Calculated properties

| Compound | Symmetry | System | Method | Remark | Formation energy [eV] |
|---|---|---|---|---|---|
| Sn3Ge7Si2 | No. 156 | neutral Ge_Sn (next to 1 Si and 3 Sn), vs. pure elements, 36 atoms/cell | SCAN+rVV10 | doubtful: it includes the strain energy of another functional's geometry | -0.3 |